Computed values

an O vacancy near the interface of amorphous La2O3 on amorphous SiO2, 2.2 Å into the amorphous La2O3 from interface 2, at a site bonded to 4 La
functional: HSE06
remark: one site in one model; a metastable level; the glass itself may hold the carrier; not converged with the cell's size; a lower structure may be missing; this method missed its lab check
Fermi level above the amorphous La2O3 VBM at which charge states +2 and 0 have equal formation energy: 3.87 eV